Sc at a Σ = 13 (510)[001] symmetric tilt GB in body-centred cubic Mo, solute on the Mo site 1.6 Å away from the interface plane, boundary area of 0.76 nm² per solute atom by DFT (r2SCAN) (remark: this method missed its lab check) => segregation energy from a substitutional site in bulk Mo (negative if bound) -0.06 eV